Simulation summary

r2SCAN, for the best-conducting or the mean polarisation predicts that V₂InO₅ (#63) (remark: above a zero of ε1 at 1.02 eV that is too damped to count) has a first plasmon energy E_p (best-conducting or mean polarisation) of 1.64 eV. r2SCAN+rVV10, for the best-conducting or the mean polarisation gives CaNiIn4 (Cmcm) a first plasmon energy E_p (best-conducting or mean polarisation) of 11.79 eV. r2SCAN, for the best-conducting or the mean polarisation gives Ti5Al3N (P63/mcm) (remark: above a zero of ε1 at 0.74 eV that is too damped to count) a first plasmon energy E_p (best-conducting or mean polarisation) of 16.08 eV. r2SCAN, for the best-conducting or the mean polarisation predicts that Sr3PtZn3 (C2/m) (remark: above a zero of ε1 at 6.86 eV that is too damped to count) has a first plasmon energy E_p (best-conducting or mean polarisation) of 10.65 eV. r2SCAN, for the best-conducting or the mean polarisation predicts that Bi₃In₃Tb₁₀ (#189) (remark: above a zero of ε1 at 0.13 eV that is too damped to count) has a first plasmon energy E_p (best-conducting or mean polarisation) of 13.24 eV. r2SCAN, for the best-conducting or the mean polarisation predicts that GaCo₄Fe (#156) (remark: above a zero of ε1 at 5.65 eV that is too damped to count) has a first plasmon energy E_p (best-conducting or mean polarisation) of 16.04 eV. r2SCAN, for the best-conducting or the mean polarisation predicts that NbGe2 (P6222) (remark: above a zero of ε1 at 0.76 eV that is too damped to count) has a first plasmon energy E_p (best-conducting or mean polarisation) of 19.34 eV. r2SCAN, for the best-conducting or the mean polarisation predicts that antiperovskite AlLa₃N (#221) (remark: above a zero of ε1 at 0.56 eV that is too damped to count) has a first plasmon energy E_p (best-conducting or mean polarisation) of 11.35 eV.